Formula  Symmetry  Case  Method  Result
Sn2STe  Cm  -3% uniaxial strain along [100]  GGA-PBEsol  longest distance from Te to its first shell of neighbours 3.114 Å; mean transverse strain 1.033 %
BiGaAsSb  R3m  -  MACE-MPA-0 (machine-learned potential)  volume 25.7 Å³/atom
SnGe  P63mc  -  DFT-LDA  energy of formation 0.04 eV/atom
Cr₂PAs  P6̄m2  -  GGA-PBE  volume 14.9 Å³/atom